Calculated properties

Formula  Symmetry  Case  Theory  Remark  Energy of substitution [eV]
monoclinic AgNCO  P2_1/m  bismuth substituting for carbon, site fraction 1/8  DFT-HSE06  doubtful: it includes the strain energy of another functional's geometry  3.91
Ga3Al4P7  Imm2  Zn substituting for Al (site 1 of 2), 1 in 8  DFT-PBEsol  -  1.45
orthorhombic Sr3Ca5  Cmmm  hafnium substituting for calcium (site 2 of 3), site fraction 1/20  PET-OMat-S (machine-learned potential)  -  2.28
triclinic U3H2O10  P-1  fluorine substituting for oxygen (site 5 of 5), site fraction 1/20  SevenNet-l3i5 (machine-learned potential)  -  -0.79
cubic NaPt3O4  Pm-3n  manganese substituting for platinum, site fraction 1/12  DFT-PBEsol  -  -2.31
rhombohedral zinc orthosilicate  R-3  antimony substituting for zinc (site 2 of 2), site fraction 1/12  DFT-HSE06  doubtful: it includes the strain energy of another functional's geometry  4.32
beta-Sr2SiO4  P21/c  Ag substituting for Si, 1 in 4  DFT-PBEsol  -  12.23
rhombohedral lanthanum gallium oxide  R-3c  yttrium substituting for lanthanum, site fraction 1/6  DFT-PBEsol  -  0.21
wolframite-type magnesium wolframate  P2/c  scandium substituting for tungsten, site fraction 1/4  TPSS  doubtful: it includes the strain energy of another functional's geometry  3.31
CaTi2O4  Cmcm  Fe substituting for Ca, 1 in 6  DFT-PBEsol  -  5.20
C49 TiSi2  Cmcm  Cd substituting for Si (12-fold site), 1 in 20  DFT-r2SCAN  -  1.51
orthorhombic LiB6C  Amm2  magnesium substituting for lithium, site fraction 1/8  r2SCAN+D3(BJ)-ATM  -  1.71
orthorhombic In3Ga2PSb4  Imm2  tin substituting for antimony (site 1 of 4), site fraction 1/12  PET-OMat-S (machine-learned potential)  -  0.51
triclinic HfSSe  P-1  chlorine substituting for sulfur, site fraction 1/12  PET-MAD-S 1.6+D3(BJ) (machine-learned potential)  -  -0.57
rhombohedral tetraaluminium tricarbide  -  germanium substituting for carbon (5-fold site), site fraction 1/27  PET-OMAD-S (machine-learned potential)  -  3.62
theta-Al2O3  C2/m  Rh substituting for Al (6-fold site), 1 in 24  rev-vdW-DF2  doubtful: it includes the strain energy of another functional's geometry  6.40
monoclinic W3P  C2  tellurium substituting for phosphorus, site fraction 1/8  DFT-r2SCAN  -  4.75
orthorhombic Ge3Si  Pmma  lead substituting for germanium (site 3 of 3), site fraction 1/24  DFT-r2SCAN  -  1.05
trigonal TiMo2VS8  P3m1  scandium substituting for molybdenum (site 1 of 2), site fraction 1/6  rVV10  -  -0.24
In4AlSb5  I-4  Ti substituting for Al, 1 in 4  r2SCAN+D3(BJ)-ATM  doubtful  0.77
rock-salt MgSe  Fm-3m  Ir substituting for Mg, 1 in 16  DFT-HSE06  doubtful: it includes the strain energy of another functional's geometry  4.20
tetragonal zinc diarsenide  P4_32_12  mercury substituting for zinc, site fraction 1/16  DFT (LDA)  doubtful: it includes the strain energy of another functional's geometry  0.67
HfSn3S5Se3  Cm  Te substituting for Se (site 2 of 3), 1 in 6  DFT-HSE06  -  0.52
B2 nickel monoaluminide  -  hafnium substituting for nickel, site fraction 1/16  optB86b-vdW  doubtful: it includes the strain energy of another functional's geometry  2.91